Computed values

We ran HSE06 hybrid DFT on P on the C site next to N on the C site in 4H-SiC (lowest formation energy configuration for each q) (remark: the pair may not be bound; its two charges lie on unlike sites or axes; a charge isn't stable at this strain; not checked against measurements) and found that its transition level above the valence band top at +2% biaxial strain in the (001) plane (+2/+1) is 2.505 eV.